First-principles data

| Crystal | Case | Functional | Remark | Result |
|---|---|---|---|---|
| a single Ru adatom on α-cristobalite SiO2(101) with 4.9 Si-H per nm² | including any reaction with the surface | r²SCAN+rVV10 | this method missed its lab check; it reacts with the surface, and a lower structure may well be missing | binding energy relative to the free atom (positive = bound) 2.13 eV |
| a-InGaZnO₄ cooled at a rate of 270 × 10¹² K/s | In atom (bonded to 5 O; 3.58 Å from the defect) at an O vacancy holding two H (charge 0; as two H on metals; the missing O was bonded to 2 Ga and 1 Zn; nearest metals Zn at 1.8 Å, Ga at 2.0 Å, Ga at 2.2 Å, In at 3.6 Å and Zn at 3.7 Å) | r2SCAN meta-GGA | such values missed their lab check, which had only other elements; a learned potential made the glass; includes a lasting rearrangement of the glass | ¹¹⁵In quadrupolar coupling constant C_Q 211 MHz; η (EFG) 0.17 |